Simulation summary

DFT-r2SCAN gives Sc2Rh2Ga3Al [Cm] a density of states at the Fermi level of 0.59 per eV per atom.
DFT-r2SCAN predicts that La2Pt4CuSn3 [P-4m2] has a σ_abs/V for a small spherical nanoparticle in water at λ = 400–700 nm of 21 μm²/μm³ and a σ_abs/V for a small spherical nanoparticle in water at λ = 700–1350 nm of 7.3 μm²/μm³.
DFT-r2SCAN predicts that NdPd3S4 [Pm-3n] has an interband ε_2 at 0.5 eV of 23, an interband ε_2 at 0.75 eV of 7.0, an interband ε_2 at 1 eV of 2.7, an interband ε_2 at 1.25 eV of 5.6, an interband ε_2 at 1.5 eV of 6.3 and an interband ε_2 at 2 eV of 15.
DFT-r2SCAN gives SrLaAu [Cmcm] an elastic modulus c44 of 16.5 GPa, an elastic modulus c55 of 17.1 GPa and an elastic modulus c66 of 17.8 GPa.
r2SCAN+U predicts that SmMnTeO6 [Cc] has an electron effective mass of 7.40 m_0.
r2SCAN shifted to the HSE06 gap + SOC predicts that Na3Pa3UN8 [R-3m] has an ordinary refractive index at 589 nm of 2.68 and a refractive index n in the crystallographic c direction at λ = 589 nm of 2.13.
DFT-r2SCAN gives SrLaMg2Co [P4/mmm] an EFG V_zz (Co) of 5.47 ×10²¹ V/m², a Co quadrupolar asymmetry parameter η_Q of 0.00, an unsigned quadrupole coupling constant (QCC) of Co of 55.5 MHz and a highest zero-field quadrupole resonance frequency of the Co nuclei of 11.9 MHz.
r2SCAN+rVV10 predicts that CeSe4Cl6 [P-1] has an EFG V_zz (Ce) of -8.13 ×10²¹ V/m² and a Ce quadrupolar asymmetry parameter η_Q of 0.20.
DFT-r2SCAN predicts that Y5ZrRh6 [Immm] has a volume per atom of 19.6 A^3/atom.
r2SCAN+U predicts that LuVF7 [P2_1/m] has a nearest-neighbour bond length d(V–F) of 1.75 Å and a nearest-neighbour bond length d(Lu–F) of 2.12 Å.
r2SCAN+rVV10 gives C7H6Cl2O3S [P-1] an electron effective mass of 9.90 m_0.
r2SCAN+U predicts that KMnInF6 [P-31c] has an electron effective mass of 0.64 m_0.
DFT-r2SCAN predicts that C23H14N2 [P2_1] has a r2SCAN gap without SOC of 1.99 eV.
DFT-r2SCAN predicts that KNaRhF6 [P312] has a volume per atom of 16.8 A^3/atom.
DFT-r2SCAN predicts that Sc6AgIn5 [Cmmm] has an elastic modulus c44 of 56.7 GPa, an elastic modulus c55 of 58.2 GPa and an elastic modulus c66 of 26.1 GPa.
r2SCAN+rVV10 predicts that Cs3NaTe2 [Ibam] has an avg. Bader charge (Cs) of 0.73 e, an avg. Bader charge (Na) of 0.82 e and an avg. Bader charge (Te) of -1.50 e.
DFT-r2SCAN gives CaSc2AlO [P4/mmm] a bare plasma frequency ω_pl of 2.89 eV, an rms band velocity at the Fermi level of 3.45 ×10⁵ m/s, a bulk resistivity × electron mean free path of 20.5 ×10⁻¹⁶ Ω m², a minimum plasma frequency of 2.63 eV, a maximum plasma frequency of 3.02 eV and a resistivity scaling figure of merit ρλ for the best axis of 18.2 ×10⁻¹⁶ Ω m².
r2SCAN+rVV10 predicts that KGeF3 [P2_1/m] has an avg. Bader charge (K) of 0.90 e, an avg. Bader charge (Ge) of 1.45 e and an avg. Bader charge (F) of -0.78 e.
DFT-r2SCAN gives the 119Sn Mössbauer spectrum of La4Sn2Bi [I-42d] a Sn isomer shift relative to CaSnO3 or SnO2 of 1.90 mm/s, a Mössbauer quadrupole splitting of tin of -0.43 mm/s, an EFG V_zz (Sn) of 4.92 ×10²¹ V/m² and a Sn quadrupolar asymmetry parameter η_Q of 0.58.
DFT-r2SCAN predicts that Er3Os [Pnma] has a density of states at the Fermi level of 0.62 per eV per atom.
DFT-r2SCAN gives Nb2RuPt [P4/mmm] a ΔE_f of -0.47 eV/atom.
r2SCAN+rVV10 gives Ba3SnS5 [I4/mcm] an avg. Bader charge (Ba) of 1.50 e, an avg. Bader charge (Sn) of 1.60 e and an avg. Bader charge (S) of -1.22 e.
DFT-r2SCAN predicts that La4O2Se3 [C2/m] has a bare plasma frequency ω_pl of 2.45 eV, an rms band velocity at the Fermi level of 3.87 ×10⁵ m/s, a bulk resistivity × electron mean free path of 34.6 ×10⁻¹⁶ Ω m², a minimum plasma frequency of 1.03 eV, a maximum plasma frequency of 3.38 eV and a resistivity scaling figure of merit ρλ for the best axis of 19.9 ×10⁻¹⁶ Ω m².
DFT-r2SCAN predicts that Ca2AgZn [P4/mmm] has a reflectance at a wavelength of 450 nm of 45 %, a reflectance at a wavelength of 550 nm of 46 %, a reflectance at a wavelength of 633 nm of 54 % and a reflectance at a wavelength of 650 nm of 57 %.